Simulation summary

| crystal | system | theory | remark | segregation energy from substitutional solution in bulk ruthenium (negative when the solute is bound) [eV] |
|---|---|---|---|---|
| germanium impurity at the (10-12)[1-210] symmetric tilt boundary in hexagonal close-packed ruthenium | substituting for Ru 1.9 Å from the boundary plane, one solute atom per 0.69 nm² | r²SCAN | this method missed its lab check | -0.34 |